Formula  Symmetry  Case  Method  Result
B1 americium monophosphide  -  -  r²SCAN  DOS within ~0.4 eV of EF 2.062 states/eV per atom; spin polarization near EF 96.01 %; G_VRH 48.49 GPa; polycrystalline Young's modulus (Hill) 118.2 GPa; elastic constant C11 179.8 GPa; elastic constant C12 15.09 GPa
Al₂Ag₂La  #139  -  r²SCAN+SOC  DOS within ~0.4 eV of EF 0.570 states/eV per atom
PtLa₃Si₃  #2  neutral krypton interstitial defect (Krᵢ), calculated in a cell of 28 atoms  PBEsol  DOS within ~0.4 eV of EF 0.629 states/eV per atom
D03 YMg₃  -  -  LDA  DOS within ~0.4 eV of EF 0.487 states/eV per atom
Nb2Rh9Zn  P4/mmm  -  r²SCAN+SOC  DOS within ~0.4 eV of EF 0.800 states/eV per atom
cubic Laves phase Cr₂Ta  -  tantalum-site bismuth (Bi_{Ta}), on 1 of 8 sublattice sites  PBEsol  DOS within ~0.4 eV of EF 1.006 states/eV per atom
antiperovskite InSc₃N  -  indium-site tin (Sn_{In}), on 1 of 7 sublattice sites  HSE06  DOS within ~0.4 eV of EF 0.405 states/eV per atom
Pt3S2Se2Te2  Cm  neutral Te vacancy (site 2 of 2), 36-atom cell  r²SCAN+rVV10  DOS within ~0.4 eV of EF 0.279 states/eV per atom
ScAuAl  P-62c  Zn substituting for Au (next to 6 Al and 3 Sc), 1 in 12  HSE06  DOS within ~0.4 eV of EF 0.306 states/eV per atom
Hf6Fe5Ni  Immm  neutral Hf-on-Fe antisite (site 2 of 3), 24-atom cell  AM05  DOS within ~0.4 eV of EF 0.886 states/eV per atom
Mg4CuAu2Ge  C2/m  -  PBEsol  DOS within ~0.4 eV of EF 0.285 states/eV per atom; mixing energy relative to Mg₄Au₃Ge and Mg₄Cu₃Ge in the R3̄m structure -4.410 meV/atom
Mg2VO4  Fd-3m  Ga substituting for Mg, 1 in 8  r²SCAN  DOS within ~0.4 eV of EF 0.310 states/eV per atom; spin polarization near EF 100 %; total spin magnetic moment of the cell 5 μ_B; largest single-site spin moment (m_max) 1.338 μ_B
Ba2Ag3In6  P31m  neutral In vacancy (4-fold site), 33-atom cell  PBEsol  DOS within ~0.4 eV of EF 0.531 states/eV per atom
SnAgAu₂  #123  -  TM  DOS within ~0.4 eV of EF 0.301 states/eV per atom
Ca3CuIn3Si2  P31m  neutral Si-on-In antisite, 27-atom cell  PBEsol  DOS within ~0.4 eV of EF 0.303 states/eV per atom
ordered Hf₂CSi₀.₅Ge₀.₅  #187  neutral hafnium-site vacancy (V_{Hf}) (site 2 of 2), calculated in a cell of 32 atoms  HSE06  DOS within ~0.4 eV of EF 0.241 states/eV per atom
Ca2MgAg4Al3  P-4m2  -  OFR2  DOS within ~0.4 eV of EF 0.507 states/eV per atom
CoTi₆Sb₂  #189  neutral antimony-site vacancy (V_{Sb}), calculated in a cell of 27 atoms  HSE06  DOS within ~0.4 eV of EF 0.744 states/eV per atom
Mo₂Nb₅Ti₅  #12  niobium-site vanadium (next to 2 Mo, 4 Nb and 8 Ti), doped with 20% vanadium  PBEsol  DOS within ~0.4 eV of EF 1.440 states/eV per atom
InAu₃Pd  #15  indium-site aluminum (Al_{In}), on 1 of 6 sublattice sites  HSE06  DOS within ~0.4 eV of EF 0.237 states/eV per atom
Sc₃C₂Sb  #194  -  r²SCAN+SOC  DOS within ~0.4 eV of EF 0.525 states/eV per atom
HfTi7N4  Imm2  neutral N vacancy (site 2 of 3), 36-atom cell  HISS  DOS within ~0.4 eV of EF 0.373 states/eV per atom
NiPt₂PdGe₂  #156  -  r²SCAN+SOC  DOS within ~0.4 eV of EF 0.347 states/eV per atom
ZnAuTi₄C₂  #187  zinc-site tin (Sn_{Zn}), on 1 of 4 sublattice sites  OFR2  DOS within ~0.4 eV of EF 0.627 states/eV per atom